Formula & System & Functional & Remark & Result \\
\hline
W(110) (clean surface) & reaction Mo(C6H6)2 → Mo(C6H6)* + C6H6* at a full inhibitor layer of butanethiol (bound by BuSH → C4H9S* + ½ H2; 6.1 per nm²), 1.48 nm² surface unit cell, gas-phase pressure of 10 Pa & transition-state theory on optB88-vdW//r²SCAN+rVV10 & not checked against measurements; from a constrained structure, not a true saddle; the inhibitors move aside, over an unknown barrier; with estimated vibrations & log10[k(250 °C)/s⁻¹] for the adsorbed precursor state reacting -77.6 \\
amorphous Al2O3 with 7.2 OH per nm², carrying the product of Ru(chd)(CO)3 → Ru(chd)(CO)2* + CO & reaction Ru(chd)(CO)2* + H2 → Ru(chd)(CO)(H2)* + CO, 1.11 nm² cell, gas at 10 Pa & transition-state theory on HSE06-D3(BJ)//r²SCAN+rVV10 & not checked against measurements; one patch of a glass that a learned potential made; the ligand could probably leave far faster unaided; the slab has a lower form & log10[k(250 °C)/s⁻¹] for the adsorbed precursor state reacting -4.2 \\
a-SiO$_{2}$ with a surface OH coverage of 4.1 per nm² & reaction O-H* + CoCp(CO)2 → O-Co(CO)2* + CpH (CoCp(CO)2 = dicarbonyl(cyclopentadienyl)cobalt) at a full inhibitor layer of bis(dimethylamino)dimethylsilane (bound by SiMe2(NMe2)2 + H* → SiC4H12N* + C2H7N; 2.1 per nm²), less one molecule per cell,, 1.45 nm² surface unit cell, gas-phase pressure of 10 Pa & transition-state theory on r²SCAN+rVV10 & not checked against measurements; one patch of a glass that a learned potential made; the reference layer relaxed to a lower form; the slab has a lower form; with estimated vibrations & log10 of the prefactor of the reaction from the adsorbed state in s⁻¹ at 250 °C 12.8; log10[k(250 °C)/s⁻¹] for the adsorbed precursor state reacting -7.0 \\
amorphous HfO2 with 6.7 F per nm² & reaction [C6H6N]H* + Ru(EtCp)2 → [C6H6N]Ru(EtCp)* + EtCpH (Ru(EtCp)2 = bis(ethylcyclopentadienyl)ruthenium) at a full inhibitor layer of aniline (bound by aniline → aniline*; 3.3 per nm²), 1.19 nm² cell & optB88-vdW//r²SCAN+rVV10 & not checked against measurements; a higher saddle may lie on the way; a spectator ligand has slipped on or left its metal; one patch of a glass that a learned potential made; the slab has a lower form & ΔE$_{TS}$ (vs. separated reactants) 3.13 eV; E$_{a}$ from the adsorbed state 4.21 eV \\
Si(100)-(2×1) surface with one NH$_{2}$ and one H per dimer and all NH$_{2}$ groups aligned on one side of the row & reaction Si-H* + RuO4 → Si-(RuO4·H)*, slab cell with a surface area of 1.18 nm² & r²SCAN+rVV10 & - & H–O separation at the saddle point for the bond that forms 1.77 Å; O–Si separation at the saddle point for the bond that forms 2.44 Å; d$_{TS}$(Si–H) of the bond cleaved in the reaction 1.54 Å; lower bound for the imaginary normal-mode frequency of the first-order saddle point 143 cm^-1; zero-point energy correction to the transition-state energy relative to the separated reactants -0.03 eV \\
Mo native oxide, modeled as a-MoO$_{3}$ with 4.1 OH/nm² & reaction Ru(tmm)(CO)3 → Ru(tmm)(CO)2* + CO (Ru(tmm)(CO)3 = tricarbonyl(trimethylenemethane)ruthenium) at a full inhibitor layer of butylphosphonic acid (bound by BuPO3H2 + OH* → PC4H10O3* + H2O; 3.4 per nm²), less one molecule per cell,, 1.46 nm² surface unit cell, gas-phase pressure of 10 Pa & transition-state theory on rev-vdW-DF2//r²SCAN+rVV10 & not checked against measurements; a structure isn't fully relaxed; from a constrained structure, not a true saddle; one patch of a glass that a learned potential made; the reference layer relaxed to a lower form; with estimated vibrations & common logarithm of the net per-site reaction rate in s⁻¹ at 150 °C, competition from other reactions ignored -22.4; common logarithm of the net per-site reaction rate in s⁻¹ at 250 °C, competition from other reactions ignored -18.0; common logarithm of the net per-site reaction rate in s⁻¹ at 350 °C, competition from other reactions ignored -15.1 \\
pristine cubic TaN(100), distorted & reaction SiMe2(NMe2)2 → SiMe2(NMe2)* + NMe2* (SiMe2(NMe2)2 = bis(dimethylamino)dimethylsilane), slab cell with a surface area of 1.54 nm² & r²SCAN+rVV10 & a structure isn't fully relaxed; the ideal slab's distortion is peculiar to this cell & d$_{TS}$(Si–N) of the bond cleaved in the reaction 2.62 Å; lower bound for the imaginary normal-mode frequency of the first-order saddle point 61 cm^-1; zero-point energy correction to the transition-state energy relative to the separated reactants 0.06 eV \\
amorphous Si$_{3}$N$_{4}$ with surface densities of 4.3 NH$_{2}$ and 4.3 NH per nm² & tetrakis(dimethylamido)hafnium adsorbed on a full inhibitor layer of 1,2-ethanedithiol (bound by ethanedithiol + NH2* → C2H5S2* + NH3; 3.4 per nm²), slab cell with a surface area of 1.16 nm² & optB88-vdW//r²SCAN+rVV10 & not checked against measurements; one patch of a glass that a learned potential made; the reference layer relaxed to a lower form; the slab has a lower form & molecular E$_{ads}$, negative for exothermic adsorption -1.01 eV \\
SiC (4H polytype, (0001) surface, one OH bound to each top Si) & tricarbonyl(2,3-dimethylbutadiene)ruthenium adsorbed, slab cell with a surface area of 0.98 nm² & optB88-vdW//r²SCAN+rVV10 & not checked against measurements; on the hexagonally stacked one of this polytype's two terraces & molecular E$_{ads}$, negative for exothermic adsorption -0.75 eV \\
disordered RuO2 layer on Ru(0001), with 3.8 OH per nm² (a model of ruthenium's native oxide) & reaction C2H3O2* → CH3* + CO2 at a full inhibitor layer of acetic acid (bound by AcOH + OH* → C2H3O2* + H2O; 3.8 per nm²), 1.57 nm² cell & r²SCAN+rVV10 & this method missed its lab check on layers' densities and losses; one patch of a glass that a learned potential made & E$_{rxn}$, adsorbed final state 1.39 eV; ΔE$_{rxn}$ to the separated products 2.10 eV; by-product desorption energy 0.71 eV \\
amorphous WO3 with 4.1 OH per nm² (a model of tungsten's native oxide), carrying the product of O-H* + Mo(NtBu)2(NMe2)2 → O-Mo(NtBu)2(NMe2)* + HNMe2 & H2 adsorbed, slab cell with a surface area of 1.46 nm² & transition-state theory on rev-vdW-DF2//r²SCAN+rVV10 & not checked against measurements; one patch of a glass that a learned potential made; the precursor's own reaction is doubtful & lg(k$_{des}$/s⁻¹), molecular desorption, T = 350 °C 13.1; lg(k$_{des}$/s⁻¹), molecular desorption, T = 450 °C 13.1 \\
Mo(110) (clean surface) & reaction Ru(acac)2(CO)2 → C12H13O6Ru* + H* (by C-H scission; Ru(acac)2(CO)2 = bis(acetylacetonato)dicarbonylruthenium), slab cell with a surface area of 1.54 nm² & RPBE//r²SCAN+rVV10 & not checked against measurements & E(adsorbed products) − E(separated reactants), with the surface annealed -1.94 eV \\
Co(0001) (clean surface) & reaction Ru(PhEt)(Et-chd) → Ru(PhEt)* + Et-chd* (Ru(PhEt)(Et-chd) = (1-ethyl-1,4-cyclohexadiene)(ethylbenzene)ruthenium), 1.47 nm² surface unit cell, gas-phase pressure of 10 Pa & transition-state theory on r²SCAN+rVV10 & this method missed its lab check on sticking probabilities; crowded by its periodic images; from a constrained structure, not a true saddle; the adsorbed molecule has a nearly broken bond; with estimated vibrations & common logarithm of the net per-site reaction rate in s⁻¹ at 150 °C, competition from other reactions ignored 1.7; common logarithm of the net per-site reaction rate in s⁻¹ at 250 °C, competition from other reactions ignored 3.8; common logarithm of the net per-site reaction rate in s⁻¹ at 350 °C, competition from other reactions ignored 4.1; common logarithm of the net per-site reaction rate in s⁻¹ at 450 °C, competition from other reactions ignored 4.0 \\
Cu(111) (clean surface) & reaction Ru(EtCp)(dmpd) → C14H19Ru* + H* (by C-H scission; Ru(EtCp)(dmpd) = (2,4-dimethylpentadienyl)(ethylcyclopentadienyl)ruthenium) at a full inhibitor layer of aniline (bound by aniline → C6H6N* + ½ H2; 5.4 per nm²), less one molecule per cell,, slab cell with a surface area of 1.48 nm² & rev-vdW-DF2//r²SCAN+rVV10 & not checked against measurements; a structure isn't fully relaxed; a surface atom is drawn up, over an unknown barrier; from a constrained structure, not a true saddle & ΔE$_{TS}$ (vs. separated reactants) 2.70 eV; E$_{a}$ from the adsorbed state 3.25 eV; E$_{TS}$(inhibited) − E$_{TS}$(uninhibited), each at its best site 2.36 eV \\
bare Rh(111) & reaction Ru(EtCp)2 → C14H17Ru* + H* (by C-H scission; Ru(EtCp)2 = bis(ethylcyclopentadienyl)ruthenium), 0.99 nm² cell & RPBE//r²SCAN+rVV10 & r2SCAN+rVV10 missed its lab check on barriers; a higher saddle may lie on the way; crowded by its periodic images; its electronic state is in doubt; r2SCAN+rVV10's magnetism here may be an artefact; the adsorbed molecule has a nearly broken bond & E$_{a}$ from the adsorbed state 0.88 eV \\
Ru(0001) (clean surface) & reaction Hf(NMe2)4 → Hf(NMe2)3* + NMe2* (Hf(NMe2)4 = tetrakis(dimethylamido)hafnium) at a full inhibitor layer of butylsilane (bound by SiH3(nBu) → SiC4H10* + H2; 6.3 per nm²), slab cell with a surface area of 1.57 nm² & r²SCAN+rVV10 & not checked against measurements; a surface atom is drawn up, over an unknown barrier; from a constrained structure, not a true saddle; its electronic state is in doubt; the inhibitors move aside, over an unknown barrier; the reference layer relaxed to a lower form & ΔE$_{TS}$ (vs. separated reactants) 6.34 eV; E$_{a}$ from the adsorbed state 7.01 eV; E$_{TS}$(inhibited) − E$_{TS}$(uninhibited), each at its best site 9.53 eV \\
Ir(111) (clean surface) & reaction Ru(EtCp)2 → Ru(EtCp)* + EtCp* (Ru(EtCp)2 = bis(ethylcyclopentadienyl)ruthenium) at a full inhibitor layer of (dimethylamino)trimethylsilane (bound by SiMe3(NMe2) → SiC5H14N* + ½ H2; 1.9 per nm²), 1.59 nm² surface unit cell, gas-phase pressure of 10 Pa & transition-state theory on optB88-vdW//r²SCAN+rVV10 & not checked against measurements; a higher saddle may lie on the way; from a constrained structure, not a true saddle; the inhibitors move aside, over an unknown barrier; the product can fall back, so it assumes a further step that takes 1 s; the top may be a constrained point on the way into the layer; with estimated vibrations & common logarithm of the net per-site reaction rate in s⁻¹ at 150 °C, competition from other reactions ignored -33.8; common logarithm of the net per-site reaction rate in s⁻¹ at 250 °C, competition from other reactions ignored -30.1; common logarithm of the net per-site reaction rate in s⁻¹ at 350 °C, competition from other reactions ignored -27.6 \\
clean TiN(100) & reaction MoO2(acac)2 → C10H13MoO6* + H* (by C-H scission, with the H going to the surface's N; MoO2(acac)2 = bis(acetylacetonato)dioxomolybdenum), slab cell with a surface area of 1.78 nm² & r²SCAN+rVV10 & not checked against measurements & final-state energy with products adsorbed, relative to reactants at infinite separation -4.81 eV \\
hydroxyl-covered wurtzite ZnO(0001) (bridging OH coverage 5.6 nm⁻²) & MoCl5 adsorbed, slab cell with a surface area of 1.08 nm² & r²SCAN+rVV10 & includes a rearrangement of the surface; the polar slab has an unscreened field & shortest Mo–O distance between the molecule and the surface (Mo in the molecule, O in the surface) 1.72 Å; shortest Cl–Zn distance between the molecule and the surface (Cl in the molecule, Zn in the surface) 2.31 Å; shortest Cl–H distance between the molecule and the surface (Cl in the molecule, H in the surface) 2.28 Å; maximum adsorption-induced Mo–Cl bond stretching in the molecule 16 %; adsorbate net charge from Bader analysis -0.58 e \\
AlN(0001), with NH2 on three in four of the top Al atoms and NH3 on the rest, carrying the product of Mo(C6H6)2 → Mo(C6H6)* + C6H6 & reaction Mo(C6H6)* + H2 → Mo(H2)* + C6H6 (with the co-reactant's H-H bond parted), 1.00 nm² surface unit cell, gas-phase pressure of 10 Pa & transition-state theory on HSE06-D3(BJ)//r²SCAN+rVV10 & not checked against measurements; a lower path may exist; from a constrained structure, not a true saddle; its electronic state is in doubt; the polar slab has an unscreened field; the precursor's own reaction is doubtful; with estimated vibrations & Arrhenius activation energy of the surface reaction starting from the adsorbed state at 250 °C 0.99 eV; log10[k(250 °C)/s⁻¹] for the adsorbed precursor state reacting 0.4; lg of the reactive collision probability at the surface at 250 °C -11.3 \\
GaN(0001) surface terminated by OH on three quarters of the top Ga and by H$_{2}$O on the remaining quarter & reaction O-H* + MoF6 → O-MoF5* + HF, slab cell with a surface area of 1.05 nm² & optB88-vdW//r²SCAN+rVV10 & r2SCAN+rVV10 missed its lab check on barriers; a higher saddle may lie on the way; the polar slab has an unscreened field; the slab has a lower form & ΔE$_{TS}$ (vs. separated reactants) -0.96 eV \\
Pt(111) (clean surface) & reaction C4H10O3P* → C4H9O3P + H* at a full inhibitor layer of butylphosphonic acid (bound by BuPO3H2 → PC4H10O3* + ½ H2; 4.8 per nm²), slab cell with a surface area of 1.67 nm² & r²SCAN+rVV10 & the reference surface relaxed to a lower form & d$_{TS}$(C–H) of the bond cleaved in the reaction 1.79 Å; d$_{TS}$(C–Pt) of the bond cleaved in the reaction 2.17 Å; lower bound for the imaginary normal-mode frequency of the first-order saddle point 437 cm^-1; ZPE contribution to the barrier height -0.18 eV \\